Computed values

| Compound | Space group | Theory | ΔHf [eV atom⁻¹] |
|---|---|---|---|
| Fe4CoPd6Pt7 | Amm2 | DFT (r2SCAN) | -0.23 |
| Nb4Si | P4/nbm | DFT (r2SCAN) | -0.34 |